Simulation summary

* cubic Mo (No. 229), interstitial H paired with Ru substituting for Mo, 108-site supercell, pair separation 1.75 Å, 2 common host neighbors, H coordinated by 3 Mo: r2SCAN (remark: not checked against measurements) binding energy of the complex (positive if association is favoured) 0.107 eV